First-principles data

* V_O with 2 N substituted for 2 adjacent O near the amorphous SiO₂/amorphous InGaZnO₄ interface (model 2), 3.2 Å into the amorphous InGaZnO4 from interface 1: HSE06 (remark: one site in one model; the glass itself may hold the carrier; involves a charge at which two N have bonded as N2 or its anion; the defect moves or rebonds away from this site; a nearby site is lower; a lower state of another sort isn't counted; includes a wider rearrangement of the stack; an unsure charge correction; this method missed its lab check) transition level above valence band of amorphous InGaZnO4 (+6/0) 2.60 eV
* N on O's site with added F near the interface of amorphous Al2O3 on amorphous InGaZnO4, 0.2 Å into the amorphous InGaZnO4 from interface 1: HISS (remark: one site in one model; includes a wider rearrangement of the stack; an unsure charge correction; its depth differs with its charge; the same calculation in HSE06 missed its lab check) transition level above valence band of amorphous InGaZnO4 (+6/+4) 1.39 eV
* C on O's site with added H near the interface of amorphous HfO2 on amorphous InGaZnO4, 0.9 Å into the amorphous InGaZnO4 from interface 1: TASK (remark: one site in one model; one charge is only metastable; the glass itself may hold the carrier; includes a wider rearrangement of the stack; the same calculation in HSE06 missed its lab check) transition level above valence band of amorphous InGaZnO4 (+1/0) 2.71 eV